Computed values

GeS (space group P213) | r2SCAN+rVV10 | shear modulus 13 GPa | Young's modulus 34 GPa
Ti2ON (space group R-3m) | r2SCAN | shear modulus 139 GPa | Young's modulus 353 GPa